Computed values

With PET-OMat-S (machine-learned potential), we obtain for CaPtPd2 (space group P4/mmm) a formation energy of -0.5 eV/atom.

Calculations on rhombohedral CGaW2 (space group #166) with r2SCAN yield a volume of 13 Å³/atom.

With MN12-SX, we obtain for tetragonal Si2Y a density of states within about 0.2 eV of the Fermi level of 0.321 states/eV per atom.

Calculations on triclinic C18H12N4 (space group #2) (+3% (001) biaxial strain, out-of-plane dimension fixed) with vdW-DF2 (remark: doubtful) yield a hole mass (harmonic mean over directions) of 1.231 m_e.

With LDA, we obtain for HgBe2Te3 (space group Imm2) (remark: doubtful: it includes the strain energy of another functional's geometry) a formation energy of -0.3 eV/atom.

Calculations on rhombohedral CrMn2O6Zn (space group #146) (ε_biax = +1.5% in the (0001) plane) with SOGGA11 yield a largest spin moment on one atom of 3.150 μB.

With MACE-MPA-0 (machine-learned potential), we obtain for PbHgSSe (space group Cm) (remark: without LO-TO splitting) a highest zone-center phonon frequency of 235 cm-1.

With WC, we obtain for cubic Ba2O6TaTi (space group #225) a density of states within about 0.2 eV of the Fermi level of 0.212 states/eV per atom.